First-principles data

Within r2SCAN meta-GGA, the (112) surface of CuAu-ordered Ga$_{2}$AsP in P$\bar{4}$m2 is found to have a surface energy of 0.80 J/m2.

In$_{2}$TeSe$_{4}$ in I4/m was studied in r2SCAN meta-GGA, where its volume equals 29.9 Å³/atom.